Calculated properties

r²SCAN predicts that AgRhSnS3 [Cmcm] has an ε_1 at 633 nm of 9.8 and an imaginary part of the relative permittivity at 633 nm of 13.

r²SCAN predicts that Hf2Ni2Pd [P4/mbm] has an ε_1 at 633 nm of -1.6 and an imaginary part of the relative permittivity at 633 nm of 16.

r²SCAN predicts that LaIrCuIn5 [Imm2] has an ε_1 at 633 nm of -4.1 and an imaginary part of the relative permittivity at 633 nm of 24.

r²SCAN predicts that Y6Ag5Sb [Immm] has an ε_1 at 633 nm of -2.4 and an imaginary part of the relative permittivity at 633 nm of 12.

r²SCAN predicts that La2Rh3IrSi4 [P-4m2] has an ε_1 at 633 nm of 2.6 and an imaginary part of the relative permittivity at 633 nm of 15.

r²SCAN predicts that Zr3Zn2Al3 [Cmcm] has an ε_1 at 633 nm of 0.01 and an imaginary part of the relative permittivity at 633 nm of 17.

r²SCAN predicts that La2Cu4GaAl [P-3m1] has an ε_1 at 633 nm of -7.7 and an imaginary part of the relative permittivity at 633 nm of 14.

r²SCAN gives Ba2Zn3Sn4Ge [P-4m2] an ε_1 at 633 nm of 1.6 and an imaginary part of the relative permittivity at 633 nm of 23.

r²SCAN predicts that CaAuGa3 [Cmcm] has an ε_1 at 633 nm of -4.0 and an imaginary part of the relative permittivity at 633 nm of 15.

r²SCAN predicts that Hf4IrPt3 [Pmm2] has an ε_1 at 633 nm of -0.16 and an imaginary part of the relative permittivity at 633 nm of 16.

r²SCAN gives IrSn2 [Cmce] an ε_1 at 633 nm of 4.6 and an imaginary part of the relative permittivity at 633 nm of 13.

r²SCAN gives VMnCo2 [P4/mmm] an ε_1 at 633 nm of 4.7 and an imaginary part of the relative permittivity at 633 nm of 37.

r²SCAN gives Rh2IrInB [P4/mmm] an ε_1 at 633 nm of 3.0 and an imaginary part of the relative permittivity at 633 nm of 36.

r²SCAN predicts that Hf4IrAs [P4/mcc] has an ε_1 at 633 nm of -1.3 and an imaginary part of the relative permittivity at 633 nm of 18.

r²SCAN predicts that CaZnIn2 [Cmcm] has an ε_1 at 633 nm of -4.5 and an imaginary part of the relative permittivity at 633 nm of 34.

r²SCAN predicts that Ba2AgGa3Ge4 [P-4m2] has an ε_1 at 633 nm of 3.7 and an imaginary part of the relative permittivity at 633 nm of 23.

r²SCAN predicts that Pd2AlSn4 [R-3m] has an ε_1 at 633 nm of -9.7 and an imaginary part of the relative permittivity at 633 nm of 35.

r²SCAN predicts that Sc2Ir3Zn [P-3m1] has an ε_1 at 633 nm of -4.8 and an imaginary part of the relative permittivity at 633 nm of 17.

r²SCAN predicts that SrPtGe [P-6m2] has an ε_1 at 633 nm of -11 and an imaginary part of the relative permittivity at 633 nm of 9.8.

r²SCAN gives Ca3Pd3Al8 [C2/m] an ε_1 at 633 nm of -5.6 and an imaginary part of the relative permittivity at 633 nm of 23.

r²SCAN gives V2CuAl [P4/mmm] an ε_1 at 633 nm of 16 and an imaginary part of the relative permittivity at 633 nm of 22.

r²SCAN gives Ru2PdAl3 [Cmmm] an ε_1 at 633 nm of 4.1 and an imaginary part of the relative permittivity at 633 nm of 18.

r²SCAN predicts that TaVW2 [Fm-3m] has an ε_1 at 633 nm of 0.11 and an imaginary part of the relative permittivity at 633 nm of 23.

r²SCAN predicts that YCu4Sn [F-43m] has an ε_1 at 633 nm of -16 and an imaginary part of the relative permittivity at 633 nm of 44.